DFT results

vdW-DF gives tetragonal Cu4LuY3C4 (I-42m) (remark: doubtful: it includes the strain energy of another functional's geometry) a mixing energy relative to YCuC and LuCuC in the P42/mmc structure of 0.342 meV per atom.